DFT results

trigonal Ce2LaO3 (space group P-3m1, trigonal), neutral oxygen vacancy (next to 6 Ce), simulation box of 24 atoms by GGA-PBEsol -> mean outward shift of the defect site's first shell of neighbours 0.028 Å, largest shift of a host atom 0.028 Å
W2S3Se (space group C2/m) by PBE+D3(BJ) -> lattice constant a 25.29 Å, lattice constant b 3.185 Å, lattice constant c 5.512 Å
rhombohedral Sc4Y2O9 (space group R3, rhombohedral) by GGA-PBEsol -> lattice constant a 5.960 Å, lattice constant c 17.15 Å
tetragonal ZrO2 (space group P42/nmc, tetragonal), (100) facet, film thickness 9.0 Å by GGA-PBEsol -> ionization potential 5.2 eV
orthorhombic MnAl6, substitutional cobalt on the manganese site, 1/4 substitution by MACE-MPA-0 (machine-learned potential) -> substitution energy -0.3 eV
orthorhombic Mo3Al (space group Immm, orthorhombic), (010) facet, film thickness 6.6 Å by r2SCAN meta-GGA (remark: doubtful: it includes the strain energy of another functional's geometry) -> surface energy 2.6 J/m²
Na3YCl6 (space group R-3), (11-20) surface, 14.1 Å film by PET-MAD-S 1.6 (machine-learned potential) -> surface energy 0.3 J/m²
trigonal LaYO3 (space group P-3m1, trigonal), (11-20) facet, film thickness 7.5 Å by GGA-PBE -> ionization potential 4.1 eV